DFT results

rVV10 run on ScGeSe3 (Cmc21), 2D form, 2 layers finished: cleavage energy = 0.37 J/m2
r²SCAN+D3(BJ) run on TaSe2 (P-6m2), 2D form, 3 layers finished: cleavage energy = 0.48 J/m2
r²SCAN+D3(BJ) run on Sc2BiSbTe6 (Pm), 2D form, 1 layer finished: cleavage energy = 0.39 J/m2
HSE06+D3 run on LiTlCl4 (C2/m), sheet, 2 layers finished: cleavage energy = 0.15 J/m2
LDA run on CdI2-type SiS2 (P-3m1), 2D form, 2 layers finished: cleavage energy = 0.15 J/m2
PET-MAD-S 1.6+D3(BJ) (machine-learned potential) run on W2S3Te (C2/m), sheet, 3 layers finished: cleavage energy = 0.48 J/m2
rVV10 run on GeBiTe3 (P-31m), sheet, 1 layer finished: cleavage energy = 0.37 J/m2
r²SCAN+D3(BJ) run on ZrTeS4 (C2/m), sheet, 5 layers finished: cleavage energy = 0.33 J/m2